First-principles data

crystal & symmetry & method & result \\
\hline
trigonal Ba₂Rh & P3̄m1, trigonal & r2SCAN+rVV10 & nearest neighbours (Ba–Rh) 3.03 Å \\
monoclinic Ca₂VF₈ & C2/m, monoclinic & r2SCAN+U & elastic constant (C11) 142 GPa; elastic constant (C12) 24.1 GPa; elastic constant (C13) 62.0 GPa; elastic constant (C22) 146 GPa; elastic constant (C23) 40.1 GPa; elastic constant (C33) 142 GPa \\
orthorhombic BaFeN₂ & Cmce, orthorhombic & r²SCAN & electron effective mass 2.60 m_e \\
tetragonal Ca₂FeZnN & P4/mmm, tetragonal & r²SCAN & volume 18.5 Å³/atom \\
BaSrW2O8 & I-4m2 & r²SCAN & gap slope with pressure -6.3 meV/GPa; calculated gap slope with log volume 0.38 eV; calculated least direct gap slope with log volume -0.25 eV; hydrostatic bulk modulus 60.7 GPa \\
monoclinic Ca₃Pt₃Al₈ & C2/m, monoclinic & r²SCAN & mean Bader basin volume (Ca) 13.2 Å³; mean Bader basin volume (Pt) 36.7 Å³; mean Bader basin volume (Al) 13.8 Å³ \\
SrSbO2Br & Cmcm & r²SCAN & hole mass (along a) 1.0 m_e; hole mass (along c) 3.1 m_e \\
V5MnRu4 & P4/mmm & r²SCAN & states at the Fermi level per eV per atom of its element (V 3d) 1.15; states at the Fermi level per eV per atom of its element (Mn 3d) 0.43; states at the Fermi level per eV per atom of its element (Ru 4d) 0.58 \\
hexagonal SrPt & P6₃/mmc, hexagonal & r²SCAN & field gradient Vzz (Sr) 6.51 ×10²¹ V/m²; field gradient's asymmetry (Sr) 0.00; quadrupole coupling size (Sr) 48.0 MHz; highest NQR line (Sr) 8.00 MHz \\
Zr4SnC2S & P-6m2 & r²SCAN & bulk modulus 151 GPa \\
Rb2HfSb2O6 & C2/m & r2SCAN+rVV10 & electrons per atom (filled shells, Rb 4p) 5.9; band centre from the valence band top (filled shells, Rb 4p) -9.35 eV; electrons per atom (filled shells, Hf 5d) 1.8; band centre from the valence band top (filled shells, Hf 5d) -3.26 eV; electrons per atom (filled shells, Sb 5s) 1.3; band centre from the valence band top (filled shells, Sb 5s) -6.27 eV \\
Th2H2SeS2 & R-3m & r2SCAN+rVV10 shifted to the HSE06 gap & refractive index at long wavelengths 2.60; electronic permittivity 6.78; refractive index at 589 nm 2.76; birefringence at long wavelengths 0.110; birefringence at 589 nm 0.113; Abbe number 14 \\
monoclinic Th₄GeAsS₂ & P2/m, monoclinic & r2SCAN+rVV10 & unscreened plasma energy of free electrons 4.13 eV; least unscreened plasma energy over polarisations 4.01 eV; lowest plasmon 13.68 eV; sunlight absorbed by an opaque piece 46 %; daylight through a 10 nm film 51 %; width of hyperbolic range 0.00 eV \\
CuHfZrS4 & Imma & r²SCAN & quadrupole coupling size (Hf) 393 MHz; highest NQR line (Hf) 76.5 MHz; field gradient Vzz (Zr) 1.87 ×10²¹ V/m²; field gradient's asymmetry (Zr) 0.80; quadrupole coupling size (Zr) 7.96 MHz; highest NQR line (Zr) 2.18 MHz \\
K2LiSbO4 & I-4 & r2SCAN+SOC & valence spin splitting 7 meV; conduction spin splitting 0.00 meV \\
trigonal MgZn₂O₃ & P3̄m1, trigonal & r²SCAN & hole mass (in the ab plane) 1.6 m_e; hole mass (along c) 3.9 m_e \\